C16H21BrO (P21) | r2SCAN+rVV10 | Br 4p orbital occupancy per atom: 5.0 | occupied Br 4p band centre relative to the VBM: -2.85 eV
In2AuYb (Cmcm, orthorhombic) | DFT-r2SCAN | In 5s orbital occupancy per atom: 1.0 | In 5s-band center vs. EF (occupied states): -6.02 eV | In 5p orbital occupancy per atom: 2.2 | In 5p-band center vs. EF (occupied states): -3.09 eV